Computed values

reaction ScCl* → Sc* + Cl* on Al/Sc-terminated Al3Sc(111) precovered with 12.1 N per nm², slab cell with a surface area of 1.16 nm²
functional: rev-vdW-DF2
remark: the layer has a lower arrangement that the search missed; the barrier may be too high, as the path starts above the reactants' lowest state; the surface itself rearranges; the layer rearranges into a higher form than its reference, and a lower one may exist; may include a further rebuilding of the surface
Sc-Cl distance in the transition state (breaking bond): 4.09 Å
magnitude of the transition state's imaginary frequency (rigid slab): 53 cm-1
zero-point correction to the forward barrier: -0.01 eV